a-As-Sb-Se-Te (31 at.% Sb, 21 at.% Se and 13 at.% Te, balance As) by r²SCAN with HSE06's shift (remark: a learned potential made the glass; this method failed a lab check: Tauc gap, between like materials) -> calculated Tauc band gap 0.661 eV
amorphous indium aluminum tungsten oxide (In0.7Al0.16W0.14O1.71) by r²SCAN with HSE06's shift (remark: a learned potential made the glass) -> calculated Tauc band gap 3.21 eV, index of refraction at 633 nm 2.048
amorphous germanium aluminum tellurium oxide (Ge0.29Al0.21Te0.5O1.895) by r²SCAN with HSE06's shift (remark: a learned potential made the glass) -> calculated Tauc band gap 4.11 eV, index of refraction at 633 nm 1.923
amorphous Ge32Te68 by r²SCAN with HSE06's shift (remark: a learned potential made the glass; this method failed a lab check: Tauc gap, between like materials) -> calculated Tauc band gap 0.479 eV
amorphous aluminum magnesium oxide (Al0.5Mg0.5O1.25) by r²SCAN with HSE06's shift (remark: a learned potential made the glass) -> calculated Tauc band gap 4.81 eV, index of refraction at 633 nm 1.670
a-Ge-Se-Si (38 at.% Se and 22 at.% Si, balance Ge) by r²SCAN with HSE06's shift (remark: a learned potential made the glass; this method failed a lab check: Tauc gap, between like materials) -> calculated Tauc band gap 0.975 eV
amorphous Si50B26Sr14Zr10 oxide by r²SCAN with HSE06's shift (remark: a learned potential made the glass) -> calculated Tauc band gap 6.13 eV, index of refraction at 633 nm 1.576
amorphous Ti64Zr36 oxide by r²SCAN with HSE06's shift (remark: a learned potential made the glass) -> calculated Tauc band gap 4.12 eV, index of refraction at 633 nm 2.349
amorphous Hf57Al31Si6Ti6 oxide by r²SCAN with HSE06's shift (remark: a learned potential made the glass) -> calculated Tauc band gap 4.49 eV, index of refraction at 633 nm 1.986
a-SiZrCaON (26 at.% Si, 5 at.% Zr, 4.6 at.% Ca, 59.9 at.% O and 4.5 at.% N) by r²SCAN with HSE06's shift (remark: a learned potential made the glass) -> calculated Tauc band gap 5.41 eV, index of refraction at 633 nm 1.641
amorphous silicon barium phosphorus oxide (Si0.71Ba0.19P0.1O1.86) by r²SCAN with HSE06's shift (remark: a learned potential made the glass) -> calculated Tauc band gap 6.68 eV, index of refraction at 633 nm 1.563
a-Te-Ge-As (27 at.% Ge and 20 at.% As, balance Te) by r²SCAN with HSE06's shift (remark: a learned potential made the glass; this method failed a lab check: Tauc gap, between like materials) -> calculated Tauc band gap 0.523 eV